compound, symmetry, system, functional, result
calcium palladium antimonide (CaPd2Sb), "Pnma, orthorhombic", -, PET-OMat-S (machine-learned potential), wavenumber of the lowest-lying optical phonon at the Brillouin zone centre (negative if imaginary) -31.33 cm⁻¹
NaBa2Ta3O9, P-3m1, "neutral Ta interstitial, 30-atom cell", GGA-PBEsol, electronic density of states near the Fermi level (within about 0.4 eV) 0.232 states/eV per atom
Ca-Rh-Ga compound CaRhGa3, "I4mm, tetragonal", -, r²SCAN, E_f -0.6 eV per atom
perovskite SrHfS3, "Pnma, orthorhombic", "strontium-site lead, 1/8 substitution", HSE12, calculated widest gap in the density of states around EF 2.565 eV; calculated highest occupied to lowest unoccupied eigenvalue gap 2.565 eV